First-principles data

WRuO4 [P-421m]; PBEsol; enthalpy of formation -1.7 eV per atom
rock-salt SrS [Fm-3m, No. 225]; PET-OMat-S (machine-learned potential); enthalpy of formation -2.2 eV per atom [measured: formation enthalpy -108.1 kcal/mol (NaCl type)]
La3Si2N3O4 [Immm]; PBE; enthalpy of formation -2.2 eV per atom
N2 O1 Zr2 [Cc, No. 9]; PBEsol; enthalpy of formation -2.2 eV per atom